Computed values

Co2FeGeO6 (R3), at 300 K; r2SCAN+U; upper cut-off frequency enclosing 50% of the integrated spectral thermal conductivity κ(ω): 85 cm^-1; upper cut-off frequency enclosing 90% of the integrated spectral thermal conductivity κ(ω): 192 cm^-1
ScSb3Te6 (R-3m); r2SCAN+SOC (remark: The undoped crystal's own electrons and holes change the coefficient by 10 μV/K or more up to 10¹⁸ per cm³ at 600 K and up to 10¹⁹ at 900 K, and the second set's often at heavier doping and lower temperature too. Those values, of which some even have their sign reversed, hang on the gap, and on giving electrons and holes the same relaxation time. r2SCAN usually makes a gap too narrow. HSE06 gives these bands a gap of 0.87 eV); intrinsic Seebeck coefficient along the a axis at 300 K: -152 uV/K; intrinsic Seebeck coefficient along the a axis at 600 K: -116 uV/K; intrinsic Seebeck coefficient along the a axis at 900 K: -107 uV/K; intrinsic Seebeck coefficient along the c axis at 300 K: 1046 uV/K; intrinsic Seebeck coefficient along the c axis at 600 K: 606 uV/K; intrinsic Seebeck coefficient along the c axis at 900 K: 423 uV/K